DFT results

We ran r²SCAN-L on a neutral Ra-on-Ca antisite in Ra2CaPtO6 in Fm-3m (40-atom cell) and found that its D(E) averaged from about 0.4 eV below to about 0.4 eV above E_F is 0.677 states/eV per atom.
When Cu_Ag in CuAl2-type AgIn2 (1 in 8) is calculated with DFT-PBEsol, the D(E) averaged from about 0.4 eV below to about 0.4 eV above E_F is 0.375 states/eV per atom.
When orthorhombic Sc6Rh5Ge in No. 71 is calculated with DFT-PBEsol, the D(E) averaged from about 0.4 eV below to about 0.4 eV above E_F is 0.492 states/eV per atom, the Voigt–Reuss–Hill shear modulus is 51.03 GPa, the Young's modulus (Voigt–Reuss–Hill average) is 136.6 GPa, the Poisson's ratio (Voigt–Reuss–Hill average) is 0.338, the isotropic aggregate V_P is 5.399 km/s and the transverse elastic wave velocity in the polycrystal is 2.668 km/s.
When trigonal PtSSe in No. 164 is calculated with r²SCAN+D3(BJ), the D(E) averaged from about 0.4 eV below to about 0.4 eV above E_F is 0.112 states/eV per atom.
We ran DFT-PBEsol on monoclinic Sc2CrC2 in No. 12 and found that its D(E) averaged from about 0.4 eV below to about 0.4 eV above E_F is 0.600 states/eV per atom.
When Sb_S (site 1 of 4) in triclinic SnMoS2Se2 in No. 1 (1 in 12) is calculated with HISS, the D(E) averaged from about 0.4 eV below to about 0.4 eV above E_F is 0.155 states/eV per atom.
When Hf_Ta (15-fold site) in orthorhombic Ta3AlC in No. 63 (5.56% Hf) is calculated with DFT-r2SCAN, the D(E) averaged from about 0.4 eV below to about 0.4 eV above E_F is 0.367 states/eV per atom.
When Sc_Pt in hexagonal Pt2Sn3 in No. 194 (8.33% Sc) is calculated with vdW-DF3-opt1, the D(E) averaged from about 0.4 eV below to about 0.4 eV above E_F is 0.391 states/eV per atom.
When a sheet of Sn3CuO4 is calculated with DFT-r2SCAN, the D(E) averaged from about 0.4 eV below to about 0.4 eV above E_F is 0.120 states/eV per atom.
When La_Y (8-fold site) in Mn5Si3-type Y5Si3 (1 in 20) is calculated with DFT-HSE06, the D(E) averaged from about 0.4 eV below to about 0.4 eV above E_F is 0.446 states/eV per atom.
When Ti_Mn in cubic V6MnIn in No. 200 (1 in 4) is calculated with DFT-r2SCAN, the D(E) averaged from about 0.4 eV below to about 0.4 eV above E_F is 1.049 states/eV per atom.
We ran DFT-HSE06 on La substituting for Y (14-fold site) in MgY4Zn2Al in R-3m (1 in 16) and found that its D(E) averaged from about 0.4 eV below to about 0.4 eV above E_F is 0.660 states/eV per atom.
We ran DFT (LDA) on Ru_Fe in tetragonal TiMnFe2Ir2Al2 in No. 115 (1 in 8) and found that its D(E) averaged from about 0.4 eV below to about 0.4 eV above E_F is 0.509 states/eV per atom, its degree of spin polarisation around E_F is 70.69 %, its net μ_spin per cell is 12.04 μB and its largest local magnetic moment (spin contribution) is 2.628 μB.
When neutral V_Mn in orthorhombic MnNiGe in No. 62 (24-atom cell) is calculated with r²SCAN+rVV10, the D(E) averaged from about 0.4 eV below to about 0.4 eV above E_F is 0.506 states/eV per atom, the degree of spin polarisation around E_F is -23.28 %, the net μ_spin per cell is 23.79 μB and the largest local magnetic moment (spin contribution) is 3.718 μB.
When Mg3Y3PtSi2 in P-62m is calculated with DFT-HSE06, the D(E) averaged from about 0.4 eV below to about 0.4 eV above E_F is 0.278 states/eV per atom.
We ran DFT-r2SCAN on In_Al in tetragonal CoPtNi2Al4 in No. 139 (1 in 16) and found that its D(E) averaged from about 0.4 eV below to about 0.4 eV above E_F is 0.348 states/eV per atom, its degree of spin polarisation around E_F is -6.23 %, its net μ_spin per cell is 6.079 μB and its largest local magnetic moment (spin contribution) is 1.336 μB.
We ran r²SCAN+SOC on Sr_Ca in tetragonal Ca2RuIr3Si4 in No. 115 (1 in 8) and found that its D(E) averaged from about 0.4 eV below to about 0.4 eV above E_F is 0.428 states/eV per atom.
When a neutral Sr-on-Al antisite in Sr3NbAl2O9 in P-3m1 (45-atom cell) is calculated with DFT-HSE06, the D(E) averaged from about 0.4 eV below to about 0.4 eV above E_F is 0.253 states/eV per atom.
When monoclinic AgCu8Sn3 in No. 5 is calculated with DFT-r2SCAN (remark: doubtful), the D(E) averaged from about 0.4 eV below to about 0.4 eV above E_F is 0.240 states/eV per atom.
When a neutral Hf vacancy in HfTiFeIr in F-43m (32-atom cell) is calculated with DFT-PBEsol, the D(E) averaged from about 0.4 eV below to about 0.4 eV above E_F is 0.600 states/eV per atom, the degree of spin polarisation around E_F is 36.69 %, the net μ_spin per cell is 4.268 μB and the largest local magnetic moment (spin contribution) is 1.145 μB.
We ran r²SCAN+SOC on In_Ag in tetragonal ordered Sr0.75Ca0.25Ag in No. 123 (1 in 16) and found that its D(E) averaged from about 0.4 eV below to about 0.4 eV above E_F is 0.659 states/eV per atom.
We ran DFT (LDA) on Si_Ga (next to 4 Bi and 4 Ga) in tetragonal Ga3Bi in No. 99 (1 in 24) and found that its D(E) averaged from about 0.4 eV below to about 0.4 eV above E_F is 0.440 states/eV per atom.
We ran DFT-PBEsol on hexagonal Mn6BGe2 in No. 189 and found that its D(E) averaged from about 0.4 eV below to about 0.4 eV above E_F is 0.886 states/eV per atom, its degree of spin polarisation around E_F is 45.11 % and its largest local magnetic moment (spin contribution) is 2.399 μB.
When Bi_Sn in tetragonal ordered Sn0.1Ge0.9 in No. 119 (1 in 5) is calculated with GFN1-xTB (tight binding), the D(E) averaged from about 0.4 eV below to about 0.4 eV above E_F is 0.156 states/eV per atom.